Simulation summary

formula	case	functional	remark	transition level above valence band of bixbyite In2O3 (+4/+3) [eV]
substitutional C on the O site near the amorphous Al2O3/bixbyite In2O3(001) interface	6.2 Å into the bixbyite In2O3 from interface 1	hybrid DFT (HSE06)	one site in one model; a metastable level; a nearby site is lower; a lower state of another sort isn't counted; includes a wider rearrangement of the stack; an unsure charge correction; this method missed its lab check	2.47